ordered Cd0.75Zn0.25Se (space group No. 215), Cd_Zn + Zn_Cd antisite pair, charge: 0 by r2SCAN+rVV10 → close anti-site pair energy -0.01 eV
Hf2Ag (space group No. 139), Ag_Hf + Hf_Ag antisite pair, charge: 0 by r2SCAN → close anti-site pair energy 2.61 eV
V2NiRh5 (space group No. 139), Ni_Rh + Rh_Ni antisite pair, charge: 0 by r2SCAN → close anti-site pair energy -0.28 eV
ordered MoSe1.5S0.5 (space group No. 187), S_Se + Se_S antisite pair, charge: 0 by r2SCAN+rVV10 → close anti-site pair energy -0.13 eV